r²SCAN with the RPA's correction run on L10 CoPt (space group P4/mmm), neutral V_{Co} center finished: energy of a vacancy of Co with the RPA's correction = 1.64 eV
r²SCAN with the RPA's correction run on Fe3Co4Ga (space group P4/mmm), neutral V_{Co} center finished: energy of a vacancy of Co with the RPA's correction = 1.52 eV